DFT results

Calculations on AlIn5P3As3 (Cm) with PBEsol (remark: doubtful: it includes the strain energy of another functional's geometry) yield an energy relative to the composition-weighted average of In₂PAs and Al₂PAs in their Cm forms of 13.55 meV per atom.